First-principles data

The (201) surface of Na2Mn2GaTe5 in C2 was studied in r2SCAN meta-GGA, where its surface energy equals 0.26 J/m2.
Within rev-vdW-DF2, Cs₂BaTiSe₅ in P2₁2₁2₁ is found to have a density of 4.93 g/cm³ and an energy above competing phases of 14 meV/atom.